According to the study of adsorption in HSE06 (starting from r2SCAN+rVV10's structures), a (112)-oriented surface of ZnBeTe2 (zinc beryllium telluride) [P-4m2, No. 115] has an adsorption energy of CO by HSE06 of -0.68 eV. At the r2SCAN+rVV10 level, a (20-1)-oriented surface of La3Pt4Al7 intermetallic [C2/m, No. 12] shows a surface energy of 1.46 J/m². According to HSE06, scheelite-type barium molybdate has a formation energy of -2.58 eV per atom. In experiments on BaMoO4 (I41/a), the formation enthalpy is -373.8 kcal/mol (298 K). At the r2SCAN+rVV10 level, CuC3N3H4Cl [P-1, No. 2] shows a calculated band gap of 2.39 eV. According to r2SCAN, Y4Se3S2 [C2/m] has a bulk modulus of 60 GPa. According to an optimally tuned hybrid (PBE-based), Na2Nb4O11 (sodium niobium oxide) [Cc, No. 9] has a tuned share of exact exchange at short range of 22.7 % and a spread of the Wannier function that it's tuned on of 1.14 Å². At the r2SCAN level, AuCu3-type UGe3 [Pm-3m] shows a mean energy of a set of vacancies of 0.79 eV. According to r2SCAN, HfRhSn intermetallic [P-62m, No. 189] has a formation energy of -0.76 eV per atom. According to r2SCAN, SrGa2S4 [Fddd] has a calculated band gap of 3.26 eV. Experimentally, it has a band gap of 4.4 eV (orthorhombic). At the r2SCAN level, a (0001)-oriented surface of barium chlorapatite (Ba5(PO4)3Cl) shows a surface energy of 0.60 J/m². At the r2SCAN+rVV10 level, zinc-blende indium antimonide [F-43m, No. 216] (spin-restricted) shows a formation energy of -0.20 eV per atom. In the lab, InSb (F-43m) shows a formation enthalpy of -30.5 kJ/mol, or -0.158 eV/atom (298.15 K). According to r2SCAN+rVV10, the (11-22) surface of AlB2-type YB2 [P6/mmm] has a work function of 3.13 eV.